Simulation summary

Formula & Symmetry & Functional & Result \\
\hline
AmBa$_2$O$_6$Sb & R$\bar{3}$, No. 148 & DFT (r2SCAN) & hole mass (in the ab plane) 2.9 m_e; hole mass (along c) 4.0 m_e \\
As$_4$Hf$_2$Ni$_3$PdTi & Pm, No. 6 & DFT (r2SCAN) & formation energy -0.8 eV per atom \\
Mg$_4$Pd$_4$Si$_3$ & C2/c, No. 15 & DFT (r2SCAN) & states at the Fermi level 0.22 per eV per atom \\
Co$_4$Cu$_3$O$_{12}$Y & Im$\bar{3}$, No. 204 & r²SCAN+U & electrons per atom (filled shells, O 2p) 5.0; band centre from the valence band top (filled shells, O 2p) -3.46 eV \\
B$_2$CeIr$_3$ & P6/mmm, No. 191 & DFT (r2SCAN) & formation energy -0.8 eV per atom \\
Cs2CrH4F10 & P21/c & r²SCAN+U & quadrupole coupling size (Cr) 37.1 MHz; highest NQR line (Cr) 19.0 MHz \\
Au7Sb3 & Immm & DFT (r2SCAN) & states at the Fermi level 0.38 per eV per atom \\
InIr$_2$Si$_2$ & I4/mmm, No. 139 & DFT (r2SCAN) & mean Bader basin volume (Ir) 23.9 Å³; mean Bader basin volume (In) 17.2 Å³; mean Bader basin volume (Si) 7.5 Å³ \\
BCMn$_2$Sc & Cmcm, No. 63 & DFT (r2SCAN) & mean interband ε2 from 800 to 2500 nm 41 \\
Br$_9$Ge$_2$MnRb$_3$ & P$\bar{3}$m1, No. 164 & r²SCAN+U+rVV10 & formation energy -1.3 eV per atom \\
Br$_8$MnPb$_2$Sr & P2/m, No. 10 & r²SCAN+U+rVV10 & distance to the next valence band of its spin 0.12 eV \\
CuNi$_2$Pd$_8$ & C2/m, No. 12 & DFT (r2SCAN) & net magnetic moment 0.4 μB per atom \\
CuGa2Cl8 & P21/c & r²SCAN+U+rVV10 & electrons per atom (filled shells, Cu 3d) 9.3; band centre from the valence band top (filled shells, Cu 3d) -3.23 eV; electrons per atom (filled shells, Ga 4s) 0.9; band centre from the valence band top (filled shells, Ga 4s) -7.66 eV; electrons per atom (filled shells, Ga 4p) 1.5; electrons per atom (filled shells, Cl 3p) 5.4 \\
EuO$_8$Tc$_2$ & P$\bar{3}$m1, No. 164 & r²SCAN+rVV10 & states at the Fermi level 0.21 per eV per atom \\
Al$_2$MnW & P4mm, No. 99 & DFT (r2SCAN) & nearest neighbours (Mn–Al) 2.51 Å; nearest neighbours (W–Mn) 2.57 Å; nearest neighbours (W–Al) 2.67 Å \\
FeGeMnV & F$\bar{4}$3m, No. 216 & DFT (r2SCAN) & wavelength (dip in reflectance) 540 nm; reflectance (dip in reflectance) 62 % \\
MgZrAu2 & P4/mmm & DFT (r2SCAN) & absorption of a small sphere in water (400 to 700 nm) 23 μm²/μm³; absorption of a small sphere in water (700 to 1350 nm) 5.0 μm²/μm³ \\
F$_6$Mg$_2$V & P4$_2$/mnm, No. 136 & r²SCAN+U & net magnetic moment 0.3 μB per atom \\
F$_8$Rb$_3$TlZn$_2$ & P$\bar{3}$m1, No. 164 & r²SCAN shifted to the HSE06 gap & onset of direct absorption at 1 per μm 5.50 eV; calculated onset above band gap 0.28 eV; onset of direct absorption at 10 per μm 5.53 eV; direct absorption at 589 nm 0.00 per μm; efficiency of an ideal solar cell 0.5 μm thick by direct absorption 0.0 % \\
CuHf$_4$In & P4/mmm, No. 123 & DFT (r2SCAN) & interband ε2 (0.5 eV) 44; interband ε2 (0.75 eV) 25; interband ε2 (1 eV) 35; interband ε2 (1.25 eV) 30; interband ε2 (1.5 eV) 25; interband ε2 (2 eV) 26 \\
HfZrPd2 & Amm2 & DFT (r2SCAN) & resistivity times mean free path along worst axis 20.5 ×10⁻¹⁶ Ω m² \\
GeNb$_9$Pt$_4$ & I4/mcm, No. 140 & DFT (r2SCAN) & states at the Fermi level per eV per atom of its element (Nb 4d) 0.94; states at the Fermi level per eV per atom of its element (Pt 5d) 0.36; states at the Fermi level per eV per atom of its element (Ge 4s) 0.016; states at the Fermi level per eV per atom of its element (Ge 4p) 0.076 \\
AuBa$_2$GaP & P2$_1$/m, No. 11 & r²SCAN+rVV10 & states at the Fermi level per eV per atom of its element (Ba 5d) 0.54; states at the Fermi level per eV per atom of its element (Au 5d) 0.062; states at the Fermi level per eV per atom of its element (Ga 4s) 0.051; states at the Fermi level per eV per atom of its element (Ga 4p) 0.36; states at the Fermi level per eV per atom of its element (P 3p) 0.13 \\
Cl$_4$KMn & C2/c, No. 15 & hybrid DFT (HSE06) & sizes of the largest moments within atomic spheres (Mn) 3.73 μB \\
GeScSeY & R3m, No. 160 & DFT (r2SCAN) & formation energy -1.5 eV per atom \\
Rb2BeH4 & Pnma & DFT (r2SCAN) & energy above hull 0.0 meV/atom; cohesive energy 2.46 eV/atom; density 2.64 g/cm³ \\
AlBa$_2$F$_7$ & C2/c, No. 15 & DFT (r2SCAN) & field gradient Vzz (Ba) 8.93 ×10²¹ V/m²; field gradient's asymmetry (Ba) 0.63; quadrupole coupling size (Ba) 50.9 MHz; highest NQR line (Ba) 27.1 MHz; field gradient Vzz (Al) 0.90 ×10²¹ V/m²; field gradient's asymmetry (Al) 0.45 \\
Zr6RhZn & R-3 & DFT (r2SCAN) & electrons per atom (filled shells, Zr 4d) 3.2; band centre from the Fermi level (filled shells, Zr 4d) -1.51 eV; electrons per atom (filled shells, Rh 4d) 8.2; band centre from the Fermi level (filled shells, Rh 4d) -2.89 eV; electrons per atom (filled shells, Zn 3d) 9.9; band centre from the Fermi level (filled shells, Zn 3d) -6.91 eV \\
Li$_2$O$_4$Pu & Pnma, No. 62 & DFT (r2SCAN) & site moments (Pu) 1.89 μB \\
Al$_4$AuPt$_3$Y$_2$ & P$\bar{4}$m2, No. 115 & DFT (r2SCAN) & bulk modulus 131 GPa \\
Ra3EuNb2O9 & P-3m1 & DFT (r2SCAN) & volume 16 Å³ per atom \\
Co$_2$CsP$_2$ & I4/mmm, No. 139 & DFT (r2SCAN) & elastic constant (C11) 148 GPa; elastic constant (C12) 39.2 GPa; elastic constant (C13) 29.5 GPa; elastic constant (C33) 88.2 GPa; elastic constant (C44) 35.0 GPa; elastic constant (C66) 71.1 GPa \\